Computed values

Formula & Space group & Case & Method & Result \\
\hline
TaNbPt$_{2}$Pd$_{8}$ & C2/m, No. 12 & ε_[100] = +1.5%, uniaxial & DFT-PBEsol & electronic DOS in a window of about ±0.4 eV centered on the Fermi energy 0.652 states/eV per atom; strain energy per atom 1.852 meV atom⁻¹; uniaxial tensile stress (negative in compression) 2.608 GPa \\
HfZrAu4Cu2Zn4 & C2/m & - & hybrid DFT (HSE06) & electronic DOS in a window of about ±0.4 eV centered on the Fermi energy 0.422 states/eV per atom \\
Au3Pd & Fmmm & - & optPBE-vdW & electronic DOS in a window of about ±0.4 eV centered on the Fermi energy 0.339 states/eV per atom \\
BaNi$_{2}$Pb$_{2}$O$_{7}$ & I4/mmm, No. 139 & at the lattice parameters of BaNi$_{2}$Sn$_{2}$O$_{7}$ & MS0 & electronic DOS in a window of about ±0.4 eV centered on the Fermi energy 0.069 states/eV per atom; degree of spin polarisation around E$_{F}$ 74.79 %; maximum local spin moment 1.704 μ_B \\
Nb$_{8}$Ni$_{3}$Ru & C2/m, No. 12 & under biaxial strain of -2% in the (001) plane & N12 & electronic DOS in a window of about ±0.4 eV centered on the Fermi energy 1.005 states/eV per atom; strain energy per atom 11.41 meV atom⁻¹; mean biaxial stress (tension positive) -5.005 GPa \\
MgLaAgGe$_{2}$ & F222, No. 22 & - & hybrid DFT (HSE06) & electronic DOS in a window of about ±0.4 eV centered on the Fermi energy 0.371 states/eV per atom; Γ-point frequency of the computational cell's topmost phonon branch 267.1 cm^-1 \\
Ti$_{2}$VC$_{2}$Si & P-6m2, No. 187 & - & DFT (r2SCAN) & electronic DOS in a window of about ±0.4 eV centered on the Fermi energy 0.399 states/eV per atom \\
Sn2Pb3Si3 & Amm2 & - & DFT (r2SCAN) & electronic DOS in a window of about ±0.4 eV centered on the Fermi energy 0.179 states/eV per atom; Γ-point frequency of the computational cell's topmost phonon branch 368.4 cm^-1 \\
VTa$_{4}$MoC$_{6}$ & P-3m1, No. 164 & - & r2SCAN+D3(BJ)-ATM & electronic DOS in a window of about ±0.4 eV centered on the Fermi energy 0.413 states/eV per atom \\
VIr3 & Pm-3m & - & hybrid DFT (HSE06) & electronic DOS in a window of about ±0.4 eV centered on the Fermi energy 0.360 states/eV per atom \\
Co4In3Ge & Pmmm & - & PBEsol+SOC & electronic DOS in a window of about ±0.4 eV centered on the Fermi energy 0.713 states/eV per atom; maximum local spin moment 0.758 μ_B; largest single-atom μ$_{orb}$ (magnitude) 0.058 μ_B \\
Ti$_{2}$Si & I4/mcm, No. 140 & - & DFT (r2SCAN) & electronic DOS in a window of about ±0.4 eV centered on the Fermi energy 0.562 states/eV per atom \\